Calculated properties

We ran DFT (r2SCAN) on a free-standing 3.99 nm thick (111) film of CoSi2 (space group Fm-3m) (39 atomic layers, both faces Si-terminated and cut 0.77 Å above the next Co layer) and found that its density of states at the Fermi level is 0.391 states/(eV atom).
When a free-standing 0.86 nm diameter [111] nanowire of W (wolfram) (space group Im-3m) (10 atoms per repeat) is calculated with PBEsol on rescaled r2SCAN geometries, the density of states at the Fermi level is 1.02 states/(eV atom).
We ran RPBE on rescaled r2SCAN geometries on a free-standing 0.94 nm diameter [111] nanowire of TiN (titanium mononitride) (space group Fm-3m) (54 atoms per repeat, as Ti27N27) (remark: functionals differ widely on its moments) and found that its density of states at the Fermi level is 0.521 states/(eV atom).
We ran RPBE on rescaled r2SCAN geometries on a free-standing 0.62 nm diameter [111] nanowire of ZrN (zirconium mononitride) (space group Fm-3m) (20 atoms per repeat, as Zr10N10) and found that its Fermi-level density of states D(E_F) after broadening (E_F lying in the energy gap) is 0.0750 states/(eV atom).
When a free-standing 0.97 nm diameter [10-10] nanowire of WC (tungsten monocarbide) (space group P-6m2) (36 atoms per repeat, as W18C18) is calculated with DFT (r2SCAN) (remark: a slightly lower magnetic state may exist), the density of states at the Fermi level is 0.427 states/(eV atom).
We ran RPBE on rescaled r2SCAN geometries on a free-standing 0.31 nm thick (111) film of NiSi2 (nickel disilicide) (space group Fm-3m) (3 atomic layers, both faces Si-terminated and cut 0.78 Å above the next Ni layer) and found that its density of states at the Fermi level is 0.567 states/(eV atom).
We ran RPBE on rescaled r2SCAN geometries on a free-standing 1.84 nm thick (110) film of CuAl2 (copper dialuminide) (space group I4/mcm) (17 atomic layers, both faces Al-terminated and cut 1.35 Å above the next Al layer, with 4.9 H atoms/nm² adsorbed in an ordered layer on the top face) and found that its DOS(E_F) normalised by the number of atoms in the conductor is 0.384 states/(eV atom).
We ran DFT (PBEsol) on antisite disorder in LiAl (lithium aluminide) (space group Fd-3m) (long-range order parameter 0.75, where 1 is ordered and 0 random) and found that its density of states at the Fermi level is 0.24 states/(eV atom) and its per-atom energy increase over the pristine crystal is 0.046 eV/atom.
We ran PBEsol + non-self-consistent spin-orbit coupling on rescaled r2SCAN geometries on a free-standing 1.18 nm thick (111) film of Mo (molybdenum) (space group Im-3m) (13 atomic layers) and found that its density of states at the Fermi level is 0.655 states/(eV atom).
We ran DFT (r2SCAN) on a free-standing 0.73 nm thick (11-20) film of TaN (tantalum mononitride) (space group P-6m2) (5 atomic layers) (remark: magnetic here, unlike the bulk, perhaps spuriously; functionals differ widely on its moments) and found that its density of states at the Fermi level is 0.322 states/(eV atom).
When a free-standing 0.75 nm diameter [111] nanowire of RhSi (space group P213) (28 atoms per repeat, as Rh14Si14) is calculated with RPBE on rescaled r2SCAN geometries (remark: partly reconstructed from the ideal cut), the Fermi-level density of states D(E_F) after broadening (E_F lying in the energy gap) is 0.124 states/(eV atom).
We ran RPBE on rescaled r2SCAN geometries on a free-standing 0.75 nm diameter [111] nanowire of CoSi (cobalt monosilicide) (space group P213) (32 atoms per repeat, as Co16Si16) (remark: partly reconstructed from the ideal cut; a lower magnetic state may have been missed) and found that its density of states at the Fermi level is 0.868 states/(eV atom).
We ran PBEsol on rescaled r2SCAN geometries on a free-standing 1.12 nm thick (10-10) film of MoP (molybdenum monophosphide) (space group P-6m2) (8 atomic layers, unlike faces with the top one P-terminated, with 9.7 Cl atoms/nm² adsorbed in an ordered layer on the top face) and found that its DOS(E_F) normalised by the number of atoms in the conductor is 0.546 states/(eV atom).
We ran DFT (PBEsol) on randomly placed interstitial H atoms in NiAl (space group Pm-3m) (2.8 per 100 lattice sites) and found that its density of states at the Fermi level is 0.36 states/(eV atom).
We ran PBEsol on rescaled r2SCAN geometries on a free-standing 1.69 nm diameter [110] nanowire of Ir (space group Fm-3m) (43 atoms per repeat) and found that its density of states at the Fermi level is 1.22 states/(eV atom).
We ran PBEsol on rescaled r2SCAN geometries on a free-standing 0.77 nm diameter [001] nanowire of WSi2 (tungsten silicide) (space group I4/mmm) (27 atoms per repeat, as W9Si18) (remark: run without spin, though it may be magnetic) and found that its density of states at the Fermi level is 0.867 states/(eV atom).
When randomly placed Al atoms on Ir sites in AlIr (space group Pm-3m) (6.1 per 100 lattice sites, or 12% of the Ir sites) is calculated with DFT (PBEsol), the density of states at the Fermi level is 0.30 states/(eV atom).
When randomly placed Si vacancies in RuSi (ruthenium monosilicide) (space group Pm-3m) (2.8 per 100 lattice sites, or 6% of the Si sites) is calculated with DFT (PBEsol), the density of states at the Fermi level is 0.21 states/(eV atom).
We ran PBEsol on rescaled r2SCAN geometries on a free-standing 0.76 nm thick (100) film of Rh (metallic rhodium) (space group Fm-3m) (4 atomic layers, with 6.9 N atoms/nm² adsorbed in an ordered layer on the top face) and found that its DOS(E_F) normalised by the number of atoms in the conductor is 1.44 states/(eV atom).
We ran LDA on PBEsol geometries on randomly placed Ta atoms on Al sites in Al3Ta (tantalum trialuminide) (space group I4/mmm) (D022 structure, 6.2 per 100 lattice sites, or 8% of the Al sites) and found that its density of states at the Fermi level is 0.32 states/(eV atom).
We ran DFT (PBEsol) on antisite disorder in Ni5Al3 (space group Cmmm) (long-range order parameter 0.00, where 1 is ordered and 0 random) (remark: a cell changed shape, which a film might not allow) and found that its density of states at the Fermi level is 0.66 states/(eV atom) and its per-atom energy increase over the pristine crystal is 0.198 eV/atom.
When a free-standing 0.56 nm diameter [111] nanowire of Au (gold) (space group Fm-3m) (10 atoms per repeat) is calculated with PBEsol on rescaled r2SCAN geometries (remark: partly reconstructed from the ideal cut), the density of states at the Fermi level is 0.259 states/(eV atom).
We ran PBEsol on rescaled r2SCAN geometries on a free-standing 0.85 nm thick (001) film of TiSi2 (titanium disilicide) (space group Fddd) (with a the shortest axis and c the longest, 4 atomic layers) and found that its density of states at the Fermi level is 0.643 states/(eV atom).
We ran LDA on PBEsol geometries on randomly placed interstitial C atoms in Ta (tantalum metal) (space group Im-3m) (3.0 per 100 lattice sites) and found that its density of states at the Fermi level is 1.1 states/(eV atom).
When a free-standing 0.84 nm thick (110) film of RuAl (space group Pm-3m) (4 atomic layers) is calculated with PBEsol on rescaled r2SCAN geometries (remark: functionals differ widely on its moments), the density of states at the Fermi level is 0.862 states/(eV atom).
When a free-standing 1.07 nm thick (0001) film of Ru (ruthenium metal) (space group P63/mmc) (5 atomic layers, with 7.9 H atoms/nm² adsorbed in an ordered layer on the top face) is calculated with PBEsol on rescaled r2SCAN geometries, the DOS(E_F) normalised by the number of atoms in the conductor is 1.12 states/(eV atom).
When amorphous Al2Ca (melt-quenched) is calculated with DFT (PBEsol) (remark: a learned potential made the glass), the N(E_F) is 0.48 states/(eV atom) and the energy above the Fd-3m crystal is 0.204 eV/atom.
When a free-standing 4 nm thick (110) film of RhAl (rhodium aluminide) (space group Pm-3m) (19 atomic layers) is calculated with PBEsol on rescaled r2SCAN geometries, the density of states at the Fermi level is 0.252 states/(eV atom).
We ran RPBE on rescaled r2SCAN geometries on a free-standing 1.03 nm thick (110) film of AlPt (space group P213) (18 atomic layers, both faces Al-terminated and cut 0.65 Å above the next Al/Pt layer) and found that its density of states at the Fermi level is 0.340 states/(eV atom).
When a free-standing 0.93 nm diameter [111] nanowire of Pt (platinum) (space group Fm-3m) (31 atoms per repeat) is calculated with PBEsol + non-self-consistent spin-orbit coupling, the density of states at the Fermi level is 1.95 states/(eV atom).
We ran RPBE on rescaled r2SCAN geometries on a free-standing 3.92 nm thick (111) film of Cu (copper) (space group Fm-3m) (19 atomic layers) and found that its density of states at the Fermi level is 0.315 states/(eV atom).
We ran DFT (PBEsol) on antisite disorder in AlMo3 (space group Pm-3n) (long-range order parameter 0.50, where 1 is ordered and 0 random) and found that its density of states at the Fermi level is 0.65 states/(eV atom) and its per-atom energy increase over the pristine crystal is 0.181 eV/atom.